First-principles data

We ran GGA-PBE on Li2MnCoAs2 [P-4m2] (remark: doubtful) and found that its density of states within about 0.4 eV of the Fermi level is 0.556 states/eV per atom, its spin polarisation near the Fermi level is -3.78 % and its largest spin moment on one atom is 2.384 μB.

When hexagonal ordered W$_{0.5}$Mo$_{0.5}$Sb [P$\bar{6}$m2] is calculated with PET-OMat-S (machine-learned potential), the lowest optical phonon at the zone centre (negative if imaginary) is 140.4 cm⁻¹.

When the (001) facet of C54 TiSi$_2$ (slab thickness = 6.3 Å) is calculated with PW91 (remark: doubtful: it includes the strain energy of another functional's geometry), the surface energy is 1.8 J/m².

When the (0001) facet of rhombohedral Sb (slab thickness = 14.7 Å) is calculated with GGA-PBEsol, the work function is 4.3 eV. When Sb (R-3m) is measured, the work function is 4.55 eV (polycrystal, preferred literature value).